Compound	Space group	Functional	Remark	Net magnetic moment [μB per atom]
hexagonal ZrO	-	r2SCAN	-	0.00
tetragonal Th₂Cu₂Sn	P4/mbm	r2SCAN	-	0.00
cubic MnPt₁₂In₃	Im3̄m	r2SCAN	-	0.31
tetragonal CaBeSn₂P₄	I4̄	B3LYP	-	0.00
monoclinic InGa₂Te₃	C2/m	r2SCAN	-	0.00
orthorhombic YRhGe₂	Cmcm	r2SCAN	-	0.00
triclinic Hf₇SiO₁₆	P1	r2SCAN	-	0.00
orthorhombic SiSe	Pnma	r2SCAN+rVV10	-	0.00
Zr3As	P42/n	r2SCAN	-	0.00
YbGa2	P63/mmc	r2SCAN	-	0.00
Cr3BO6	Pnma	r2SCAN	the magnetic order is undecided	0.00
Ba2BiSb2	Immm	r2SCAN+rVV10	-	0.00
monoclinic ScNi₃Zn₉	C2/m	r2SCAN	-	0.00
La2PtCu3	Imm2	PBEsol	-	0.00
CaB2O4	Pbcn	r2SCAN	-	0.00
HfGeH	C2/m	r2SCAN	-	0.00
trigonal Ge₂Se₃	P3̄m1	optB86b-vdW	-	0.00
monoclinic Na₅Pb	C2/m	r2SCAN	-	0.00
Ca2(CN2)F2	P-3m1	HSE06+D3	-	0.00
cubic Ca₃CdTe₄	P4̄3m	r2SCAN+rVV10	-	0.00
hexagonal BaPd₂In₃	P6/mmm	r2SCAN	-	0.00
orthorhombic Mg₄TeSe₂S	Pmn2₁	r2SCANh	-	0.00
rhombohedral IrO₃	R3̄c	r2SCAN	-	0.00
Mg2HgZn2Se5	C2	r2SCAN+rVV10	-	0.00